DFT results

Formula; Case; Method; Remark; Result
wurtzite-phase Al0.67Sc0.33N (0001) layer between two grounded Ti-terminated TiN (111) contacts; 8 cation planes thick, ordered alloy with zigzag chains of the rarer cation, rock-salt TiN strained to fit the film, abrupt single-domain model, with Hf in place of all the outermost cations at its top interface, polarized away from the top interface; r2SCAN+rVV10; "not checked against measurements; the electrode is strained by up to 5.6%"; "out-of-plane zero-field polarization of the structure in the film's middle (counted from the layered hexagonal structure) 112.1 μC/cm²; electric displacement field in the film's middle 115.1 μC/cm²; out-of-plane strain in the film's middle (relative to the bulk at the same in-plane lattice) 0.6 %"
shorted capacitor of polar (Pca21) Hf0.5Zr0.5O2 (001) on Ti-ended TiN(111) and under Pd(111); 8 cation planes thick, ordered alloy, rock-salt TiN and fcc Pd strained to fit the film, abrupt single-domain model, polarization counted from cubic fluorite, polarized toward the top interface; r2SCAN+rVV10; "not checked against measurements; the top electrode is strained by up to 5.4%"; "out-of-plane zero-field polarization of the structure in the film's middle (counted from cubic fluorite) 73.5 μC/cm²; electric displacement field in the film's middle 79.3 μC/cm²; out-of-plane strain in the film's middle (relative to the bulk at the same in-plane lattice) -0.9 %"
slab of Pca2_1 ZrO2(111) in contact on both sides with the (111) surface of short-circuited palladium electrodes; 6 cation planes thick, fcc Pd strained to fit the film, abrupt single-domain model, polarization counted from cubic fluorite; r2SCAN+rVV10; not checked against measurements; "out-of-plane zero-field polarization of the structure in the film's middle (counted from cubic fluorite) 30.1 μC/cm²; electric displacement field in the film's middle 29.6 μC/cm²; out-of-plane strain in the film's middle (relative to the bulk at the same in-plane lattice) 0.0 %; mean out-of-plane polar cation-anion offset in the bulk 0.17 Å"